* Ac2CuTcO6 (space group P-1): r2SCAN V/N 13.2 Å³ per atom